Simulation summary

## AlAgZr (space group P-6m2, hexagonal), ε = +1.5% along [0001], all other strain components zero
r2SCAN meta-GGA results
DOS near E_F (about ±0.2 eV): 0.565 states/eV per atom
average v_F: 4.213 10⁵ m/s
ΔE vs. the undeformed cell: 1.810 meV per atom
σ (uniaxial, tension positive): 2.217 GPa

## Sr2Li2PSb (space group P-6m2, hexagonal)
DD-r²SCANH results
theoretical bandgap energy: 1.82 eV

## RhY2Ge (space group Amm2, orthorhombic)
HSE06 hybrid DFT results
remark: without LO-TO splitting
highest-frequency Γ mode without LO–TO splitting: 208 cm⁻¹

## AuCuBa2O4 (space group P4/mmm, tetragonal), (100)-plane biaxial strain: -3%
r2SCAN meta-GGA results
magnetic moment: 0.06 μB per atom

## Sn2AgSb (space group R-3m, rhombohedral)
DFT-LDA results
average volume per atom: 24.7 Å³/atom

## AuAgRb2S2 (space group P-6m2, hexagonal)
PET-MAD-S 1.6+D3(BJ) (machine-learned potential) results
incompressibility: 40 GPa

## GaZn2PN4 (space group I-4, tetragonal)
PET-OMAD-S (machine-learned potential) results
incompressibility: 188 GPa

## PdKO6Br (space group P312, trigonal)
DFT-LDA results
Hill shear modulus: 33.32 GPa
Young's modulus E in the Hill approximation: 86.08 GPa
elastic tensor component C11: 194.7 GPa
elastic tensor component C12: 92.54 GPa
elastic tensor component C13: 27.93 GPa

## CrP2 (space group P63/mmc, hexagonal)
PET-OMat-S (machine-learned potential) results
incompressibility: 127 GPa

## SnCd4SiO8 (space group I-4, tetragonal), in the unit cell of Zn4SnSiO8
r2SCAN meta-GGA results
remark: without LO-TO splitting
highest-frequency Γ mode without LO–TO splitting: 906 cm⁻¹

## RuAsP (space group Pmn21, orthorhombic), ε_biax = +3% in the (001) plane, all other strains zero
revPBE0 results
theoretical bandgap energy: 1.58 eV
measured: unstrained RuAsP (phase not stated): optical gap 0.8 eV (298 K, approximate, sintered powder, diffuse reflectance)

## PbSe (space group R3m, rhombohedral)
DFT (PBEsol) results
theoretical lowest direct band-gap energy E_dir: 1.597 eV
measured: PbSe (rocksalt, Fm-3m): smallest direct gap 0.29 eV (300 K, direct)